| compound | symmetry | functional | G [GPa] | tensile modulus [GPa] |
|---|---|---|---|---|
| MoScSi | P-62m, no. 189 | r²SCAN | 78 | 198 |
| PrAgAs2 | Pnma | r²SCAN | 45 | 114 |
| Co2Fe3 | I4/mmm, no. 139 | r²SCAN | 107 | 272 |
| Ir2Hf2La | I4/mmm, no. 139 | r²SCAN | 32 | 89 |
| Ir3RuO8 | Immm, no. 71 | r²SCAN | 108 | 288 |
| Ni2ZnO4 | I41/a, no. 88 | r2SCAN+U | 69 | 185 |
| La2SrSe4 | I-42d, no. 122 | r²SCAN | 31 | 80 |
| Hg2SiTe4 | I-4, no. 82 | r2SCAN+rVV10 | 17 | 44 |
| HgCu2GeSeS3 | Cm, no. 8 | r2SCAN+rVV10 | 27 | 72 |
| double perovskite BiLaSr2O6 | - | r2SCAN+rVV10 | 54 | 141 |
| SnVTiC | P-3m1, no. 164 | r²SCAN | 92 | 229 |
| Zn2Fe7O12 | I41/amd | r2SCAN+U | 71 | 189 |
| Al6Co5 | P-3m1, no. 164 | r²SCAN | 108 | 261 |
| Ga2Co3Ge | Cmmm, no. 65 | r²SCAN | 79 | 208 |
| Ba2Zn3In5 | Ibam | r²SCAN | 27 | 68 |
| LiCuGa2Te4 | I-4 | r2SCAN+rVV10 | 20 | 53 |
| Co4La8Ba | I4/m, no. 87 | r²SCAN | 10 | 27 |
| Al7Cu16Zr6 | Fm-3m, no. 225 | r²SCAN | 85 | 213 |
| ReOs3Si4 | R3 | r²SCAN | 81 | 219 |
| Mg3Ru2O9 | P-1 | r²SCAN | 46 | 119 |
| CdLa2N | Cmcm, no. 63 | r²SCAN | 29 | 76 |
| Ti2CAs | P63/mmc, no. 194 | r²SCAN | 79 | 208 |
| Hf3MgO | Cmcm, no. 63 | r²SCAN | 79 | 194 |
| PbSb2O6-type CaSb2O6 | P-31m, no. 162 | r2SCAN+rVV10 | 59 | 152 |